Calculated properties

crystal & system & theory & remark & result \\
\hline
Si(100)-(2×1) with Cl-Si-Si-Cl surface dimers (one Cl per dimer atom) & reaction Cl* + SiH4 → H* + SiH3Cl, surface cell area 1.18 nm² & optB88-vdW//r²SCAN+rVV10 & not checked against measurements; the gaseous product is hardly bound there & reaction energy from the separated reactants to the adsorbed products 0.05 eV \\
amorphous WO$_{3}$ with 4.1 OH/nm² (model of the native oxide on W) & reaction Hf(OtBu)4 → Hf(OtBu)3* + OtBu* (Hf(OtBu)4 = tetrakis(tert-butoxo)hafnium), surface cell area 1.46 nm² & HSE06-D3(BJ)//r²SCAN+rVV10 & r2SCAN+rVV10 missed its lab check on barriers; a higher saddle may lie on the way; one patch of a glass that a learned potential made & reaction barrier from the adsorbed state 0.01 eV; apparent barrier (transition state vs. separated reactants) -1.38 eV \\
amorphous InGaZnO4 (cooled at 3 K/ps) & O atom (bonded to 1 In and 2 Ga at 1.84 to 2.09 Å), defect-free, quenched sample 7 & HSE06 on r²SCAN geometries & such values missed their lab check; a learned potential made the glass & nuclear quadrupole coupling constant C_Q of ¹⁷O 6.10 MHz \\
amorphous Ga-Zn oxide (Ga:Zn = 1:5) & H atom (neighbours Zn at 1.58 Å (which has 2 O), Ga at 1.85 Å (4 O); nearest O at 2.48 and 2.56 Å) at an O vacancy holding one H (charge 0; as H on metal; the missing O was bonded to 1 Ga and 3 Zn; nearest metals Ga at 1.7 Å, Zn at 2.1 Å, Zn at 2.1 Å, Zn at 2.5 Å and Ga at 3.2 Å) & LAK on r²SCAN geometries & not checked against measurements; a learned potential made the glass; this form is never the stable one in HSE06 & ¹H isotropic hyperfine coupling constant 43.2 MHz; principal hyperfine parameter A$_{ii}$ of ¹H (smallest in magnitude) 40.9 MHz; ¹H hyperfine coupling tensor principal component (intermediate in magnitude) 42.8 MHz; principal value of A(¹H) with the largest magnitude 45.8 MHz \\